First-principles data

Formula, Symmetry, System, Method, Remark, Result
clean amorphous InGaZnO4 surface, -, "Ga atom (bonded to 3 C, and to O of the surface) of intact adsorbed GaMe3, θ = 0.86 nm⁻²", r2SCAN ΔSCF on r2SCAN+rVV10 geometries, "its lab check passed, but had no case like this; one small patch, and a learned potential made the glass; its calibration, in a metal, may not carry over; at best metastable, as a reacted form is lower", "Ga 2p3/2 BE (vs. E_vac of the adsorbate-free surface, one-point calibration to experiment) 1122.20 eV"
amorphous InGaO_x (In/Ga = 3/1), -, "O atom (bonded to 4 In; 3.49 Å from the defect) at an O vacancy (charge 0; the missing O was bonded to 3 In and 1 Ga; nearest metals Ga at 1.6 Å, In at 1.9 Å, In at 2.4 Å, In at 2.5 Å and In at 3.7 Å)", DFT-r2SCAN, not checked against measurements; a learned potential made the glass; with the core hole its sign may differ, initial-state O 1s binding energy relative to the average for oxygen in the defect-free film -0.07 eV; initial-state O 1s core-level shift (CLS) from the same atom's binding energy in the pristine structure -0.04 eV
sinoite (disilicon dinitride oxide), -, "antisite N on the O sublattice (N_O), charge 0, spin 1/2, about Cs symmetry, nucleus: Si with 1 O at 1.62 Å and 3 N at 1.72 to 1.73 Å, 3.14 Å from the atom with the most spin, mean of 2 alike", DFT-HSE06, the isotropic part lacks core polarization, ²⁹Si HFC Axx (principal value of smallest magnitude) 0.31 MHz; intermediate-magnitude principal value of the ²⁹Si hyperfine tensor 1.47 MHz; ²⁹Si HF tensor principal value Aii (largest in magnitude) 1.66 MHz
CH3O(ads) on Mo(111), -, cell cross-section 1.2 nm^2, optB88-vdW//rev-vdW-DF2, the surface itself rearranges, "mean energy of formation per adspecies at a surface density of 11.6 nm⁻², relative to CH4(g), H2O(g) and H2(g) 0.16 eV; mean energy of formation per adspecies at a surface density of 13.3 nm⁻², relative to CH4(g), H2O(g) and H2(g) 0.49 eV"
clean (0001) surface of ruthenium, -, "reaction Ru(EtCp)(dmpd) → C14H19Ru* + H* (by C-H scission; Ru(EtCp)(dmpd) = (2,4-dimethylpentadienyl)(ethylcyclopentadienyl)ruthenium) at a full inhibitor layer of 3-hexyne (bound by hexyne → C6H9* + ½ H2; 3.2 per nm²), simulation cell cross-section 1.57 nm²", optB88-vdW//r2SCAN+rVV10, "not checked against measurements; a product has no bond to the surface, and might desorb", "ΔE, separated reactants → adsorbed products 0.53 eV"
initially clean Si(100)-p(2×2) with buckled dimers after adsorption of 3.4 HF molecules per nm², -, "removal of one surface atom as SiF2(g), 1.18 nm^2 surface supercell", rev-vdW-DF2//r2SCAN+rVV10, not checked against measurements; an upper bound, "E_removal (easiest site found, any ligands from the surface) 4.63 eV"
amorphous In-Ga-Zn oxide (In:Ga:Zn = 2:1:1), -, "In atom (bonded to 5 O; 3.73 Å from the defect) at an O vacancy (charge 0; the missing O was bonded to 1 In and 2 Ga; nearest metals Ga at 1.6 Å, Ga at 1.6 Å, In at 2.1 Å, Zn at 3.2 Å and In at 3.2 Å)", DFT-r2SCAN, not checked against measurements; a learned potential made the glass; with the core hole its sign may differ, initial-state In 1s binding energy relative to the average for indium in the defect-free film 0.10 eV; initial-state In 1s core-level shift (CLS) from the same atom's binding energy in the pristine structure -0.13 eV
the gas-phase dissociative electron attachment e⁻ + 4-NCC6H4NH2 → C7H4N⁻ (SMILES N#Cc1cc[c]cc1) + NH2, -, parent molecule: 4-aminobenzonitrile, PBE0-D3(BJ)//ωB97X-D3(BJ), not checked against measurements, thermodynamic threshold (T = 0 K) 2.89 eV
the aqueous cleavage of the Si-N bond of Si(NHSiH3)(NH2)2-NH2 (a cluster model of silicon nitride) by F⁻, -, "3 further explicit waters, etchant at 1 mol/L, associative path", PBE0-D3(BJ)/SMD//B3LYP-D4, this method missed its lab check; the change with temperature is unreliable; ωB97M-V's Si-N barriers are far below those from measured etch rates, log10 of the reaction rate per bond in 1/s from the Eyring equation at 80 °C with 1 M etchant 0.6
α-cristobalite SiO2(101) with 4.9 single silanols per nm², -, "reaction O-Zr(NEtMe)3* + NH3 → O-Zr(NH2)(NEtMe)2* + HNEtMe (co-reactant's ligand exchange; following O-H* + Zr(NEtMe)4 → O-Zr(NEtMe)3* + HNEtMe; the grafted Zr is bonded to one O and one OH of the surface), 1.63 nm² cell", transition-state theory on r2SCAN+rVV10, this method missed its lab check on barriers; a lower path may exist; the products lie above the transition state, "log10 of the number of barrier crossings per second per free site from the gas at 1 Torr, 100 °C 4.8; log10 of the number of barrier crossings per second per free site from the gas at 1 Torr, 200 °C 4.1; log10 of the number of barrier crossings per second per free site from the gas at 1 Torr, 300 °C 3.7; log10 of the number of barrier crossings per second per free site from the gas at 1 Torr, 400 °C 3.4; log10 of the rate constant in s⁻¹ from the adsorbed state at 100 °C 4.8; log10 of the rate constant in s⁻¹ from the adsorbed state at 200 °C 6.4"
clean (110) surface of tungsten, -, "reaction HfCp2Me2 → Hf(C5H5)2Me* + Me* (HfCp2Me2 = bis(cyclopentadienyl)dimethylhafnium) at a full inhibitor layer of butanal (bound by butanal → C4H7O* + ½ H2; 4.0 per nm²), simulation cell cross-section 1.48 nm²", r2SCAN+rVV10, "other bonds change too; the inhibitors move aside, over an unknown barrier", QTAIM charge of the reacting W atom at the transition state 0.42 e; QTAIM charge of the reacting Hf atom at the transition state 2.12 e; QTAIM charge of the reacting C atom at the transition state -0.46 e
"zinc-doped HfO2, monoclinic P21/c polymorph, 9.38% cation-site substitution, 4.69% of O sites vacant as compensation", -, "fully relaxed, single Hf29Zn3O61 SQS", DFT-PBEsol, not checked against measurements, direction-averaged optical permittivity 4.83
wurtzite Al0.83Sc0.17N with O on 12.5% of the anion sites and compensating vacancies on 4.17% of the cation sites, -, "stress-free, one quasi-random Al38Sc8N42O6 cell", DFT-HSE06, the same calculation in r2SCAN+rVV10 missed its lab check, square of the thickness-mode electromechanical coupling factor kt 16.0 %
a-In2O3, -, "O atom (bonded to 3 In; 3.92 Å from the defect) at interstitial H (charge -1; as H on metal; nearest metals In at 2.0 Å, In at 2.0 Å, In at 2.6 Å, In at 2.8 Å and In at 3.4 Å)", LAK on r2SCAN geometries, such values missed their lab check; a learned potential made the glass; usually not the lowest form at this charge, ¹⁷O C_Q 5.26 MHz
isolated O⁰–La⁰ atom pair, -, "lowest state identified, atoms colliding head-on, vs. initial relative kinetic energy", scalar-relativistic LDA, not checked against measurements; the basis may hold a barely bound electron too tightly, closest-approach distance at 3000 eV 0.3118 Å
the reaction CCN* → CN* + C* on Si-terminated C54-TiSi2(111), -, -, harmonic transition-state theory on RPBE//rev-vdW-DF2, the surface itself rearranges, "log10 of the forward rate constant in s⁻¹ at 200 °C 3.4; log10 of the forward rate constant in s⁻¹ at 300 °C 5.1; log10 of the forward rate constant in s⁻¹ at 400 °C 6.4; log₁₀(k_−1/s⁻¹), reverse step, per site with θ = 1 for each reacting adsorbate, T = 300 °C 9.1"
α-quartz germanium(IV) oxide, -, La substitutional on Ge (La_Ge), DFT-r2SCAN, this charge state isn't settled, "d_min(La–O), q = +3 2.20 Å; off-center distance of the La dopant, charge state +3 2.08 Å; d_min(La–O), q = +1 2.21 Å; off-center distance of the La dopant, charge state +1 1.45 Å; d_min(La–O), q = 0 2.22 Å; off-center distance of the La dopant, charge state 0 0.58 Å"
gaseous PH2Br, -, name: bromophosphine, ωB97M-V//ωB97X-D3(BJ), -, proportion of P 3p character in the extra electron's orbital in the optimised anion structure 65 %; proportion of Br 4p character in the extra electron's orbital in the optimised anion structure 31 %; RMS radius of the excess-electron orbital in the relaxed anion 2.2 Å
polar orthorhombic (Pca21) Hf0.5Zr0.5O2 with Ga on 12.5% of the cation sites and compensating vacancies on 3.12% of the O sites, -, "(111) film at 0% biaxial strain, one quasi-random Hf14Zr14Ga4O62 cell, single domain, axis 1 the long one and 3 along the polarization as counted from fluorite", DFT-PBEsol, not checked against measurements, elastic modulus C44 67 GPa; elastic modulus C55 53 GPa; elastic modulus C66 82 GPa
the aqueous equilibrium [Mo(H2O)6]³⁺ + Cl⁻ ⇌ [MoCl(H2O)5]²⁺ + H2O, -, -, ωB97M-V/SMD//B3LYP-D4 with no outer waters, this method missed its lab check; the method's mean absolute error on like measurements is 8.1 log units, log10 of the complex formation constant at 25 °C 11.7; standard Gibbs free energy of reaction at 25 °C -66.6 kJ/mol
gaseous As4, -, name: tetraarsenic, binary-encounter-Bethe (BEB) theory on Hartree-Fock orbitals with an ωB97M-V threshold, not checked against measurements, electron-impact TICS at 10 eV 0.796 Å²; electron-impact TICS at 12 eV 3.26 Å²; electron-impact TICS at 15 eV 6.70 Å²; electron-impact TICS at 20 eV 10.6 Å²; electron-impact TICS at 30 eV 15.0 Å²; electron-impact TICS at 50 eV 16.9 Å²
dissociation of adsorbed SiHF into SiH* and F* on Si-terminated Mo5Si3(110), -, -, rev-vdW-DF2, -, "fluorine-silicon distance in the activated complex (bond being broken) 2.60 Å; absolute value of the transition-state imaginary frequency, frozen slab 93 cm-1; net atomic Bader charges summed over the adsorbate in the transition state -0.79 e; ΔE_ZPE‡ for the forward reaction -0.03 eV"
gas-phase reaction e + Ta(SiH3)Cl4 → SiH3⁺ + TaCl4 + 2e, -, -, ωB97M-V//ωB97X-D3(BJ), not checked against measurements, thermodynamic threshold (T = 0 K) 9.83 eV
amorphous GaZnO_x (Ga/Zn = 1/1), -, "Zn atom (neighbours O at 1.94, 1.97, 2.01 and 2.07 Å; nearest metal Ga at 2.94 Å; 2.45 Å from the defect) at interstitial H (charge 0; as H on metal; nearest metals Zn at 1.7 Å, Zn at 2.4 Å, Ga at 2.6 Å, Zn at 2.9 Å and Ga at 3.0 Å)", LAK on r2SCAN geometries, a learned potential made the glass; the isotropic part lacks core polarization; this form is never the stable one in HSE06, isotropic HFCC of ⁶⁷Zn -8.7 MHz; ⁶⁷Zn hyperfine tensor eigenvalue closest to zero -6.8 MHz; ⁶⁷Zn HFC tensor principal value of intermediate magnitude -8.7 MHz; largest-magnitude ⁶⁷Zn A-tensor principal component -10.8 MHz
a-Si3N4 with 4.3 NH2/nm² and 4.3 NH/nm², -, "reaction N-H* + GeH4 → N-GeH3* + H2, supercell area 1.16 nm², p_gas = 10 Pa", transition-state theory on rev-vdW-DF2//r2SCAN+rVV10, this method missed its lab check on sticking probabilities; its edge-sharing tetrahedra may be unusually reactive; one patch of a glass that a learned potential made; the slab has a lower form, "activation energy of the reaction from the adsorbed state, from the local Arrhenius slope at 250 °C 1.76 eV; log k (base 10, k in s⁻¹) for the surface reaction from the adsorbed state at 250 °C -5.8; base-10 logarithm of the reverse rate coefficient in s⁻¹ at 250 °C -5.9; decadic logarithm of the reaction probability per incident molecule at 250 °C -18.5"
HfBe2, "P6/mmm, no. 191", r2SCAN-relaxed structure, PBEsol + Boltzmann transport with a constant mean free path, the same calculation in r2SCAN missed its lab check; the lattice has imaginary phonons at 295 K in one or more functionals, "ordinary low-field Hall coefficient RH for B ∥ a at 295 K (negative for electrons) 0.548 ×10⁻¹⁰ m³/C; initial slope dρ_H/dB of the ordinary Hall resistivity at 295 K for B ∥ c (negative if electron-like) 3.07 ×10⁻¹⁰ m³/C; orientation-averaged normal Hall coefficient at 295 K (low field, negative for n-type conduction) 1.39 ×10⁻¹⁰ m³/C"
one sodium atom on a free-standing graphene sheet with a 21.8° tilt boundary of 5- and 7-membered carbon rings, -, as adsorbed, r2SCAN+rVV10, this method missed its lab check, perpendicular distance from the mid-plane of the sheet 2.08 Å
bare Cu(111), -, "reaction RuO4 → RuO3* + O* at a full inhibitor layer of 2,2,6,6-tetramethyl-3,5-heptanedione (enol) (bound by Hthd → C11H19O2* + ½ H2; 1.3 per nm²), less one molecule per cell,, 1.48 nm² cell", r2SCAN+rVV10, "the inhibitors move aside, over an unknown barrier", QTAIM charge of the reacting Ru atom at the transition state 1.45 e; QTAIM charge of the reacting O atom at the transition state -1.02 e
one carbon atom incorporated on the aluminum sublattice in the outermost plane of the aluminum-terminated (100) face of RuAl, -, off-site relaxation of C, rev-vdW-DF2, this method missed its lab check on pure metals, ΔE for host + CH4(g) → host with C in place of one Al + 2 H2(g) + Al(s) 2.74 eV; ΔE_seg (this site minus the equivalent site at 5.8 Å depth) -2.07 eV
elementary step CN_ads → C_ads + N_ads at the Si-terminated Mo3Si(110) surface, -, -, RPBE//rev-vdW-DF2, not checked against measurements, "reaction energy relative to isolated adsorbed species, without coadsorbate interactions 0.50 eV"
transition state for the gas-phase ligand-exchange reaction MoOF4 + SiH2Cl2 → MoOClF3 + SiH2ClF, -, singlet PES, ωB97X-D3(BJ), -, incipient Si–F bond distance 1.78 Å; Si–F Mayer bond order (forming bond) 0.65
amorphous InZnO_x (In/Zn = 1/5), -, "In atom (bonded to 5 O at 2.07 to 2.15 Å), undefected host, quenched structure no. 2", HSE06 on r2SCAN geometries, "such values missed their lab check, which had only other elements; a learned potential made the glass", ¹¹⁵In NMR quadrupolar coupling parameter C_Q 128 MHz